DFT results

tetragonal HgCuSTe [P-4m2] by MACE-MPA-0 (machine-learned potential) -> formation energy per atom -0.1 eV atom⁻¹
HfSn3Se8 [P1] by GGA-PBEsol -> formation energy per atom -0.4 eV atom⁻¹